Relaxed structures from a DFT study of C on Si's site near the interface of SiO2 on 4H-SiC(1-100)

They can include metastable forms and reference structures, such as a clean host or a free molecule. Learned potentials proposed many of the starting structures, and made any amorphous part.

A periodic cell (C161H8O138Si223, charge +1, net moment 1 μB), relaxed in HSE06:
530
Lattice="12.3112 10.0772 0 -12.3112 10.0772 0 -0.1149 0.7693 25.09" pbc="T T T"
Si -4.684 5.178 0.194
Si 4.476 5.264 0.163
C 7.734 6.99 0.232
C -4.538 7.092 0.212
C -7.685 7.241 0.165
C 1.489 7.181 0.249
C 4.613 7.161 0.165
H 3.048 10.018 0.177
H -9.281 10.054 0.194
Si -4.72 15.122 0.189
Si 4.537 15.383 0.175
Si 1.453 5.301 0.32
Si 1.491 15.385 0.326
C 1.508 17.28 0.253
Si -1.567 5.14 0.36
C -1.561 7.031 0.373
Si -1.561 15.216 0.363
C -1.571 17.105 0.373
C -6.664 12.93 1.012
Si 2.979 2.817 1.101
C -3.16 4.539 1.137
Si 6.167 7.744 1.068
Si -9.24 7.783 1.148
Si -6.127 7.785 1.075
Si 3.056 7.753 1.14
Si 6.107 12.767 1.142
Si 3.049 12.873 1.123
C -6.315 14.417 1.07
C -3.164 14.603 1.148
C 6.079 14.663 1.056
Si -0.022 2.648 1.17
Si -3.126 2.69 1.235
C -0.017 4.532 1.188
C 3.01 4.683 1.19
Si -3.08 7.747 1.213
Si 9.203 7.721 1.211
Si -0.028 7.758 1.196
C -3.101 9.638 1.192
C -0.066 9.634 1.203
C 3.056 9.619 1.2
C 6.175 9.63 1.172
C 9.19 9.626 1.191
C -9.249 9.663 1.219
C -6.116 9.692 1.228
Si 0.019 12.726 1.165
C -0.002 14.615 1.182
C 3.048 14.772 1.19
Si -0.028 17.837 1.189
C -0.07 19.717 1.208
Si -3.051 12.778 1.259
C -7.649 12.283 1.916
C 1.544 2.087 2.04
Si -7.693 10.311 2.03
Si 1.514 10.269 2.046
Si 4.603 10.273 2.027
C 1.558 12.165 2.032
C 4.564 12.176 2.006
C -1.565 2.071 2.08
Si 10.722 10.25 2.106
Si -10.809 10.269 2.059
Si -1.566 10.258 2.112
Si 7.668 10.253 2.099
C -1.512 12.151 2.096
C 7.638 12.154 2.075
Si -4.591 10.23 2.151
C -4.424 12.063 2.235
C 6.15 7.067 2.846
Si -6.196 5.219 2.879
Si -3.127 5.206 2.925
Si 6.094 5.161 2.896
C -6.152 7.125 2.864
C 3.055 7.133 2.924
Si -3.128 15.281 2.93
C -0.02 17.177 2.946
C 3.064 17.227 2.927
Si -0.032 5.2 2.959
Si 3.034 5.255 2.962
C -3.094 7.103 2.961
C -0.021 7.099 2.952
Si -0.021 15.276 2.955
Si 3.055 15.336 2.955
C -3.098 17.171 2.962
Si -1.568 2.698 3.841
Si 1.517 2.711 3.824
C -4.664 4.592 3.805
C -1.582 4.585 3.822
C 1.51 4.596 3.848
C 4.574 4.606 3.823
Si -4.635 7.719 3.835
Si -1.556 7.728 3.849
Si 1.515 7.747 3.832
Si 4.608 7.738 3.786
Si 7.666 7.716 3.815
Si -7.698 7.765 3.786
C -10.806 9.637 3.829
C 1.51 9.634 3.823
C 4.605 9.628 3.804
C -7.707 9.673 3.804
Si -7.71 12.819 3.8
Si 1.53 12.783 3.819
Si 4.581 12.786 3.799
Si 7.656 12.778 3.833
C -4.667 14.661 3.812
C -1.578 14.663 3.822
C 1.521 14.675 3.844
C 4.593 14.68 3.807
Si -1.558 17.803 3.844
Si 1.517 17.824 3.831
C -4.626 9.599 3.889
C -1.564 9.617 3.865
C 7.669 9.607 3.85
C 10.739 9.614 3.86
Si -4.629 12.788 3.893
Si -1.545 12.776 3.854
Si -0.029 0.181 4.728
C -0.022 2.079 4.708
Si 9.204 10.25 4.737
Si -9.259 10.266 4.702
Si -6.173 10.264 4.723
Si -0.018 10.261 4.73
Si 3.058 10.257 4.701
Si 6.129 10.258 4.711
C 9.203 12.149 4.717
C -9.244 12.162 4.669
C -6.19 12.159 4.692
C -0.009 12.157 4.719
C 3.057 12.155 4.699
C 6.118 12.152 4.691
Si -3.089 10.25 4.759
C -3.078 12.149 4.753
Si -4.649 5.218 5.593
Si -1.573 5.221 5.602
Si 1.505 5.228 5.624
Si 4.588 5.233 5.601
C -7.706 7.133 5.569
C -4.637 7.107 5.603
C -1.56 7.111 5.616
C 1.515 7.12 5.611
C 4.601 7.123 5.574
C 7.669 7.113 5.593
Si -4.651 15.303 5.599
Si -1.569 15.3 5.603
Si 1.511 15.303 5.619
Si 4.594 15.307 5.583
C -1.561 17.189 5.613
C 1.516 17.198 5.609
Si -0.032 2.705 6.483
C -3.104 4.589 6.482
C -0.041 4.594 6.497
C 3.053 4.595 6.495
Si -9.249 7.743 6.482
Si -6.172 7.743 6.479
Si -3.098 7.737 6.501
Si -0.027 7.741 6.509
Si 3.061 7.743 6.486
Si 6.136 7.745 6.477
C -9.26 9.634 6.475
C -6.175 9.633 6.485
C -3.088 9.625 6.518
C -0.024 9.629 6.5
C 3.051 9.63 6.478
C 6.134 9.63 6.48
C 9.215 9.628 6.504
Si -9.258 12.784 6.463
Si -6.183 12.782 6.469
Si -3.087 12.783 6.517
Si -0.024 12.783 6.491
Si 3.05 12.782 6.471
Si 6.127 12.778 6.459
Si 9.212 12.777 6.492
C -6.19 14.668 6.468
C -3.103 14.671 6.485
C -0.038 14.672 6.498
C 3.058 14.674 6.492
C 6.121 14.667 6.464
Si -3.101 17.818 6.493
Si -0.028 17.817 6.506
C -0.028 19.705 6.497
C 1.505 2.078 7.343
C -7.72 12.154 7.321
C 4.592 12.153 7.324
C 7.666 12.155 7.349
C -1.557 2.085 7.391
Si -10.802 10.261 7.373
Si -7.719 10.258 7.356
Si -4.633 10.261 7.377
Si -1.55 10.264 7.406
Si 1.513 10.262 7.377
Si 4.592 10.259 7.355
Si 7.674 10.262 7.371
Si 10.753 10.263 7.396
C -4.643 12.156 7.353
C -1.548 12.163 7.406
C 1.506 12.156 7.358
C -6.165 7.115 8.243
C 6.146 7.115 8.242
Si -6.187 15.302 8.238
Si 6.124 15.3 8.233
Si -3.101 5.224 8.263
Si -0.049 5.224 8.283
Si 3.054 5.222 8.285
C -3.097 7.117 8.271
C -0.035 7.117 8.288
C 3.064 7.116 8.268
Si -3.099 15.306 8.266
Si -0.047 15.302 8.283
Si 3.057 15.3 8.28
C -3.099 17.197 8.266
C -0.036 17.195 8.287
C 3.065 17.195 8.265
Si 1.491 2.696 9.118
C -4.654 4.593 9.091
C 1.49 4.586 9.144
Si -7.687 7.731 9.141
Si 4.624 7.732 9.142
Si 7.677 7.748 9.15
C -10.807 9.629 9.149
C -7.713 9.615 9.117
C -4.627 9.632 9.143
C 4.598 9.614 9.117
C 7.683 9.633 9.139
Si -7.717 12.782 9.077
Si -4.645 12.785 9.123
Si 1.492 12.774 9.127
Si 4.596 12.781 9.077
Si 7.665 12.784 9.117
C -4.653 14.671 9.093
C 1.492 14.665 9.145
Si -1.557 2.711 9.181
C -1.582 4.603 9.207
C 4.609 4.593 9.163
Si -4.633 7.746 9.151
Si -1.578 7.746 9.187
Si 1.515 7.742 9.153
C -1.549 9.635 9.178
C 1.505 9.629 9.153
C 10.759 9.636 9.171
Si -1.552 12.79 9.192
C -1.581 14.682 9.21
C 4.61 14.671 9.162
Si -1.579 17.825 9.183
Si 1.516 17.819 9.15
C -9.257 12.122 9.901
C -6.2 12.146 9.949
C 3.057 12.123 9.906
C 6.112 12.146 9.95
Si -9.249 10.226 10.004
Si 3.064 10.226 10.006
Si -6.18 10.263 9.988
Si -3.09 10.274 10.045
Si 6.131 10.264 9.987
Si 9.219 10.274 10.04
C -3.112 12.157 10.015
C 9.198 12.156 10.011
C -0.01 2.095 10.096
Si -0.018 10.269 10.087
C -0.008 12.174 10.107
Si -0.02 20.346 10.08
Si -4.662 5.233 10.838
Si -4.662 15.312 10.84
Si 1.481 5.233 10.913
C -7.644 7.113 10.924
C -4.629 7.133 10.931
C 1.519 7.124 10.927
C 4.667 7.113 10.924
C 7.681 7.134 10.93
Si 1.483 15.312 10.913
C 1.52 17.203 10.925
Si 4.649 5.219 10.976
Si -1.594 5.255 11.015
C -1.6 7.149 10.99
Si -1.593 15.335 11.017
Si 4.65 15.297 10.974
C -1.601 17.228 10.988
Si -9.275 12.775 11.599
Si 3.038 12.777 11.603
C 3.033 4.585 11.731
Si -6.242 12.753 11.702
Si 6.069 12.753 11.702
C 3.035 14.665 11.733
C -3.191 4.564 11.775
Si 3.111 7.695 11.768
Si -6.134 7.805 11.824
Si -0.03 7.76 11.807
Si 6.177 7.807 11.824
C -9.234 9.568 11.783
C 3.077 9.568 11.786
C -6.171 9.679 11.751
C -3.087 9.697 11.831
C 6.14 9.68 11.75
C 9.223 9.697 11.827
Si -3.1 12.763 11.787
Si 9.211 12.763 11.783
C -6.103 14.626 11.844
C -3.191 14.642 11.777
C 6.208 14.625 11.843
Si -0.03 17.839 11.802
Si 3.112 17.772 11.767
Si -0.01 2.75 11.914
C -0.045 4.646 11.919
Si -3.137 7.82 11.868
C -0.015 9.624 11.881
Si -0.009 12.83 11.921
C -0.045 14.726 11.921
Si -3.138 17.898 11.868
C -0.016 19.702 11.875
C 1.616 2.048 12.642
Si -7.718 10.28 12.639
Si 4.594 10.281 12.641
C 1.617 12.13 12.645
C -7.796 12.169 12.576
C -4.707 12.2 12.624
C 4.517 12.17 12.581
C 7.605 12.2 12.622
C -1.574 2.087 12.7
Si -10.739 10.219 12.682
Si 1.574 10.224 12.683
Si -4.661 10.334 12.66
Si 7.65 10.335 12.658
C -1.573 12.165 12.705
Si -1.546 10.294 12.787
Si 10.763 10.293 12.782
O -3.617 4.943 13.127
O -3.618 15.021 13.129
O 3.28 6.921 13.217
O 3.281 17.002 13.22
O -0.078 7.096 13.304
O -0.075 17.178 13.301
Si 2.984 5.333 13.436
O -5.926 7.507 13.45
Si 2.987 15.412 13.438
O 6.385 7.509 13.451
O -3.341 7.568 13.496
Si -5.158 14.523 13.508
Si 7.154 14.523 13.506
O -3.343 17.648 13.497
Si 0.077 5.502 13.608
Si 0.081 15.585 13.608
H -1.641 2.479 13.724
H -1.642 12.554 13.73
O 2.123 2.525 13.921
O 2.124 12.605 13.924
O -4.998 12.912 13.861
O 7.317 12.912 13.86
H -7.679 9.83 14.044
H 4.636 9.829 14.046
Si -8.549 12.857 14.109
Si 3.763 12.858 14.114
O 1.56 5.245 14.178
O -10.576 9.706 14.209
O -4.702 9.729 14.173
O 1.736 9.725 14.214
O 7.609 9.732 14.172
O 1.562 15.326 14.179
O 3.998 4.404 14.307
Si -4.655 8.103 14.322
Si 7.655 8.107 14.324
O 3.999 14.482 14.31
O -1.487 9.839 14.36
O 10.821 9.833 14.354
O -5.683 5.119 14.839
O -0.926 5.079 14.798
O -5.681 15.198 14.841
O -0.922 15.17 14.801
O -8.114 12.17 15.476
O 4.191 12.168 15.483
O 2.798 7.754 15.735
Si 1.768 9.013 15.66
Si 1.763 19.084 15.662
O 2.786 17.82 15.765
O -4.654 7.832 15.914
O 7.652 7.84 15.918
Si -1.121 9.426 15.889
Si -1.127 19.503 15.884
O 0.243 8.544 15.956
O 0.235 18.618 15.957
Si -0.979 4.689 16.366
O -7.234 6.419 16.449
Si -0.969 14.77 16.367
Si -6.203 15.248 16.366
Si 6.105 15.245 16.363
O -1.309 3.109 16.472
O 5.079 6.421 16.45
O -1.29 13.187 16.456
O -2.348 8.681 16.597
O -2.36 18.775 16.601
O -10.02 10.113 16.734
O 2.293 10.106 16.746
Si -8.316 7.537 16.839
Si 3.99 7.536 16.823
O -0.804 10.709 16.797
O 11.509 10.711 16.783
Si -8.111 12.926 16.907
Si 4.201 12.922 16.915
O 5.487 13.872 16.949
O -6.829 13.878 16.951
O 2.949 3.853 17.096
O 0.45 4.933 17.125
O -2.181 5.468 17.09
O -7.681 9.037 17.084
O 4.631 9.03 17.089
O 2.96 13.936 17.111
O 0.457 15.013 17.133
O -2.175 15.543 17.093
O -4.883 5.278 17.23
Si -3.8 8.361 17.224
Si 8.501 8.371 17.231
O -4.878 15.352 17.232
Si -0.628 2.04 17.475
Si -0.614 12.124 17.469
O 0.919 2.432 17.718
Si -8.714 10.164 17.702
Si 3.6 10.156 17.713
O 0.934 12.511 17.714
Si 1.525 3.929 17.828
Si 1.533 14.011 17.84
O -4.521 9.653 17.944
O -8.12 11.657 17.917
O 4.192 11.651 17.924
Si -3.519 5.544 17.993
O 7.772 9.653 17.964
Si -3.513 15.626 17.995
O 3.252 7.114 18.208
O 3.3 17.197 18.246
O -3.646 7.151 18.326
O -3.645 17.232 18.325
O -1.291 2.12 18.938
O -1.274 12.237 18.932
O -3.448 4.378 19.136
O -3.436 14.468 19.145
O -9.12 9.624 19.175
O 3.199 9.604 19.185
O 1.79 4.338 19.368
O 1.795 14.425 19.378
Si 3.326 8.024 19.545
Si -4.295 10.227 19.475
Si 7.985 10.222 19.502
Si -8.987 8.055 19.569
O -2.73 9.808 19.633
O 9.549 9.805 19.663
O -4.426 11.885 19.752
O 7.854 11.884 19.787
O -7.543 7.83 20.246
O 4.796 7.762 20.152
Si -3.764 13.341 20.291
Si 8.523 13.356 20.306
O -0.626 8.191 20.373
O -5.31 9.356 20.444
O 2.044 17.745 20.442
O -0.656 18.262 20.41
Si -1.071 2.174 20.539
O 2.069 7.632 20.454
O 6.974 9.326 20.463
Si -1.039 12.27 20.531
Si -1.648 9.408 20.756
Si -1.69 19.468 20.791
Si 1.172 4.349 20.854
Si 1.199 14.443 20.876
O 0.161 3.101 21.01
O 0.38 5.757 21.048
O 0.183 13.195 21.026
O -2.443 2.825 21.088
Si 0.605 7.363 21.066
Si 6.09 8.07 21.06
Si -6.221 8.156 21.103
O 11.471 10.743 21.095
O -0.791 10.754 21.056
O -2.422 12.896 21.085
O 0.396 15.847 21.07
Si 0.599 17.454 21.084
O 6.919 6.682 21.251
O -5.43 6.752 21.317
O -4.561 14.252 21.415
O 7.755 14.316 21.414
O 2.399 4.147 21.937
O 2.43 14.25 21.949
O -2.637 9.014 21.968
O 9.616 8.961 21.979
Si -4.539 5.689 22.169
Si -4.539 15.708 22.154
O -3.1 6.466 22.365
O -3.099 16.472 22.371
O 5.472 8.335 22.526
O 0.635 7.888 22.583
O -6.777 8.576 22.56
O 0.66 17.993 22.596
Si -2.941 7.925 23.083
Si -2.972 17.935 23.09
O 2.932 8.976 23.152
O -9.357 9.057 23.155
Si 2.703 4.511 23.474
Si 2.746 14.612 23.493
Si 4.474 8.921 23.62
O 4.059 5.413 23.747
O -5.003 5.485 23.724
Si 1.397 8.793 23.655
Si -7.826 9.057 23.661
O -11.544 10.324 23.704
O 0.744 10.296 23.692
O -5.034 15.487 23.706
Si 1.424 18.9 23.663
O 4.972 10.477 23.763
O 4.089 15.534 23.757
O 1.431 5.416 23.92
O 7.962 8.149 23.95
O -4.298 8.305 23.945
O -7.393 10.659 23.874
O 7.651 10.949 23.879
O 10.494 10.941 23.918
O -1.841 10.958 23.918
O 1.459 15.514 23.921
H -1.626 5.493 24.039
O -4.74 11.171 23.955
H -1.634 15.56 24.046
O -1.66 8.118 24.063
O -1.692 18.18 24.059
Si -0.332 1.042 24.583
O 2.85 3.269 24.56
Si -0.34 11.113 24.577
Si 6.179 11.178 24.572
Si -3.247 11.321 24.645
Si 9.069 11.269 24.622
O 2.876 13.366 24.567
Si -6.174 11.304 24.706
O -0.091 2.659 24.784
O -0.086 12.726 24.78
O 5.972 12.786 24.762
O -3.186 12.938 24.846
O 9.076 12.888 24.831
O -6.376 13.017 25.056
